Calculated properties

Calculations on an isolated 0.69 nm thick (010) slab of palladium silicide PdSi (space group Pnma) (4 atomic layers thick, [100] transport direction, T = 300 K) with PBEsol + non-self-consistent spin-orbit coupling on rescaled r²SCAN geometries (remark: not checked against measurements) yield a conductance per unit width in the ballistic limit of 5.13 G₀/nm, a specific ballistic conductance Gb/A of 0.580 ×10¹⁵ S/m², a ballistic conductance per unit area relative to bulk of 0.964 and a (σ/τ)/(σ/τ)_bulk at equal constant τ of 0.711.

With PBEsol on rescaled r²SCAN geometries, we obtain for an isolated 0.78 nm thick (110) slab of tantalum nitride TaN (space group Fm-3m) (5 atomic layers thick, [001] transport direction, T = 300 K) (remark: not checked against measurements) a conductance per unit width in the ballistic limit of 7.65 G₀/nm, a specific ballistic conductance Gb/A of 0.766 ×10¹⁵ S/m², a ballistic conductance per unit area relative to bulk of 0.511, a (σ/τ)/(σ/τ)_bulk at equal constant τ of 0.249 and a G↑/(G↑ + G↓) in the ballistic limit (↑ = majority spin) of 49 %.

Calculations on an isolated 0.44 nm thick (10-10) slab of Pd-Al compound Pd2Al3 (space group P-3m1) (4-atomic-layer slab, Al termination on both surfaces, 300 K, current ∥ [1-210]) with PBEsol on rescaled r²SCAN geometries (remark: not checked against measurements; very sensitive to the Fermi level) yield a conductance per unit width in the ballistic limit of 2.78 G₀/nm, a specific ballistic conductance Gb/A of 0.492 ×10¹⁵ S/m², a ballistic conductance per unit area relative to bulk of 0.883 and a (σ/τ)/(σ/τ)_bulk at equal constant τ of 0.566.

Calculations on a free-standing 0.66 nm thick (112) film of NbP (space group I41md) (6 atomic layers, unlike faces with the top one Nb-terminated, with 3.4 N atoms/nm² adsorbed in an ordered layer on the top face, 300 K, current along [1-10]) with PBEsol on rescaled r²SCAN geometries (remark: not checked against measurements; functionals differ widely on its moments; very sensitive to the Fermi level) yield a conductance per unit width in the ballistic limit of 2.10 G₀/nm, a specific ballistic conductance Gb/A of 0.250 ×10¹⁵ S/m², a ballistic conductance per unit area relative to bulk of 3.48, a (σ/τ)/(σ/τ)_bulk at equal constant τ of 1.22 and a fraction of the adsorbate-free film's ballistic conductance along the same lattice direction of 0.452.